First-principles data

crystal & space group & case & functional & remark & result \\
\hline
W9N & Amm2, orthorhombic & - & DFT-r2SCAN & - & incompressibility 329 GPa \\
Sr3LaCuMn2O9 & Cm, monoclinic & - & r2SCAN+U & the magnetic order is undecided & largest local moment 3.07 μ_B; net magnetization 0.42 T; magnitude of the spin polarisation P at the Fermi energy 36 %; magnetic energy difference ΔE = E_other − EFM (lowest-energy other order) 0.0 meV per magnetic atom \\
LiAg2SbS4 & Pmn21, orthorhombic & - & DFT-HSE06 & - & computed min. direct gap 1.72 eV \\
Ta2V3Ge & Cmcm, orthorhombic & - & DFT-r2SCAN & - & calculated density 10.89 g/cc; ΔE vs. competing phases 36 meV per atom; cohesive energy Ec 5.90 eV per atom; electronic DOS g(EF) 1.00 per eV per atom \\
NiV2O6 & C2/m, monoclinic & - & DFT-r2SCAN & - & heat of formation -2.23 eV per atom \\
Cu3AlGeS5 & P21 & (10-3) surface & DFT-r2SCAN & - & γ_surf 0.44 J/m2 \\
BeGaAsTe & P3m1, trigonal & - & r2SCAN+rVV10 & - & G 44 GPa; Young's modulus E 108 GPa \\
Li2LaGaS4 & I-42m & (110) surface & DFT-r2SCAN & - & γ_surf 0.63 J/m2 \\
Ga3Al6Sb5As4 & Imm2, orthorhombic & - & DFT-HSE06 & - & computed bandgap 1.08 eV \\
BaTiO3 & Amm2 & - & G0W0 from r2SCAN & - & offset of the lowest direct bandgap above the fundamental bandgap in one-shot GW before excitonic corrections 0.46 eV \\
Zn2In3GaO8 & R-3m, rhombohedral & - & DFT-HSE06 & - & total magnetic moment per atom 0.00 Bohr magnetons per atom \\
LuSe2 & P4/nmm, tetragonal & - & vdW-DF-cx & - & total magnetic moment per atom 0.00 Bohr magnetons per atom \\